{"formula": "BNi₆Si₂(112̄1)", "sg": "#189", "xc": "RPBE", "remark": "on the NiB side of (11−21), S next to Ni, H to B and Ni", "E_ads(dissociated H₂S, adjacent fragments, RPBE) [eV]": -1.44}